Q: What does HSE06-D3(BJ)//r²SCAN+rVV10 with a CCSD(T) cluster correction give for the etch step (*O)SiF3 + PF3(g) → *OPF2 + SiF4(g) (PF3 breaking the last Si-O back bond; once the site has reacted with 2 HF) on a-SiO2 surface with OH coverage of 4.1 nm⁻² (at the Si that starts bonded to F at 1.56, F at 1.57, F at 1.57 and O at 1.60 Å, whose 1.60 Å bond breaks, 1.45 nm² cell) (remark: not checked against measurements; a better way to the gas may need less; one patch of a glass that a learned potential made; one site of one small amorphous model; the surface is metastable, as it has a lower form)?
A: The energy required to desorb the volatile reaction product is 0.24 eV.

Task: estimate the RPBE//r²SCAN+rVV10 result for the reaction O-Hf(NEt2)3* + H2O → O-Hf(NEt2)2(OH)* + HNEt2 (co-reactant's ligand exchange; following O-H* + Hf(NEt2)4 → O-Hf(NEt2)3* + HNEt2; the grafted Hf is bonded to two O of the surface) on hydroxylated monoclinic HfO2(-111), with 2.3 terminal OH and 2.3 bridging OH per nm² (1.31 nm² cell) (remark: not checked against measurements; includes a rearrangement after desorption).
Answer: energy needed to release the adsorbed product into the gas phase -2.36 eV

Task: estimate the r²SCAN+rVV10 result for the etch step *Al + *NH2 + HCl(g) → *Al-Cl + NH3(g) (HCl turning NH2 into NH3) on AlN(0001) with 0.75 ML NH2 and 0.25 ML NH3 on the top-layer Al sites (1.00 nm² cell) (remark: not checked against measurements; a better way to the gas may need less; other bonds change too; the polar slab has an unscreened field).
Answer: energy required to desorb the volatile reaction product 2.15 eV

Q: What does RPBE//r²SCAN+rVV10 give for the etch step (*N)2(*NH)Si(OH) + HF(g) + H2O(g) → (*N)2SiF(OH)···*NH2 + H2O(g) (HF adding across the Si-N back bond (to *NH), with H2O as the proton's relay) on β-Si3N4(0001) slab capped with 6.0 NH2/nm² and 6.0 NH/nm² (1.50 nm² cell) (remark: not checked against measurements; a better way to the gas may need less)?
A: The energy required to desorb the volatile reaction product is 0.31 eV.

Task: estimate the rev-vdW-DF2//r²SCAN+rVV10 result for the etch step (*Si)SiCl3 + Cl(g) → *Si• + SiCl4(g) (Cl• breaking the last Si-Si back bond) on Si(111) with one H on each top Si atom (1.15 nm² cell) (remark: not checked against measurements).
Answer: energy of the desorbed gaseous product relative to its adsorbed state 0.34 eV

Task: estimate the rev-vdW-DF2//r²SCAN+rVV10 result for the etch step *Ga + *NH2 + HF(g) → *Ga-F + NH3(g) (HF turning NH2 into NH3; once the site has reacted with 2 HF) on bare (10-10)-oriented GaN substrate (0.99 nm² cell) (remark: not checked against measurements; a better way to the gas may need less).
Answer: energy required to desorb the volatile reaction product 1.73 eV

Q: What does rev-vdW-DF2//r²SCAN+rVV10 give for the etch step *MoBr3 + *Br → MoBr4(g) (the Mo is an adatom, and takes Br from the terrace) on Mo(110) with 0.9 Br per nm² on its terrace (1.12 nm² cell) (remark: not checked against measurements; the open-shell product is less sure)?
A: The energy cost of releasing the gaseous product from its lowest adsorbed form found is 6.39 eV.